Compound; Symmetry; Case; Theory; Remark; Result; observed
InGaSSe; P3m1, #156; -; r2SCAN+D3(BJ); -; volume 25.3 Å³/atom; -
1T-vanadium diselenide; -; under biaxial strain of +0.8% in the (0001) plane; PBEsol+DMFT; -; "largest lasting moment of a d shell in the paramagnet 0.659 μB; largest instantaneous moment of a d shell 1.939 μB; mass enhancement of the quasiparticles 1.639"; -
VWMo2Si8; Pmmm; -; r²SCAN; -; formation energy -0.41 eV/atom; -
zirconium disulfide (ZrS2); R-3m, #166; -; rev-vdW-DF2; -; calculated band gap 0.71 eV; ZrS2 (P-3m1): band gap = 1.7 eV
BaSrPdMg; R3m, #160; -; optB86b-vdW; -; density of states within about 0.2 eV of the Fermi level 0.751 states/eV per atom; -
Sr2AlFeO6; Fm-3m; -; PBEsol; not the ground state; "Poisson's ratio (Hill average) 0.251; longitudinal speed of sound in a polycrystal 7.646 km/s; transverse speed of sound in a polycrystal 4.411 km/s; elastic Debye temperature 663.5 K"; -
CdBe2Zn2Se5; R3m; -; PBEsol; -; formation energy -0.63 eV/atom; -
Mg8SeTe7; P3m1; -; HSE06; -; formation energy -1.08 eV/atom; -